With r2SCAN+D3(BJ)-ATM, we obtain for a neutral Pt-on-Ga antisite defect (5-fold site) in tetragonal YPtGa3 in I-4m2, tetragonal (25 atoms per supercell, pure elements as reference) (remark: doubtful: it includes the strain energy of another functional's geometry) an E_form of -0.4 eV.